crystal & symmetry & case & method & remark & result \\
\hline
Ba4O3 & P-43m & - & r²SCAN & - & cell parameter a 6.061 Å \\
BaCu & R$\bar{3}$m & - & WC & doubtful: the average over energy may be far from the value at the Fermi level itself, and can even change the other way & D(E) averaged from about 0.4 eV below to about 0.4 eV above E$_{F}$ 0.656 states/eV per atom \\
ordered ZrCuSiAs$_{0.5}$P$_{0.5}$ & P4mm & Pt on the Cu site, 1 of 8 replaced & r²SCAN & - & D(E) averaged from about 0.4 eV below to about 0.4 eV above E$_{F}$ 0.165 states/eV per atom \\
Ba2LaRuO6 & P-1 & Zr substituting for La, 1 in 4 & PET-OMat-S+D3(BJ) (machine-learned potential) & not the ground state & ΔE$_{sub}$ -1.14 eV \\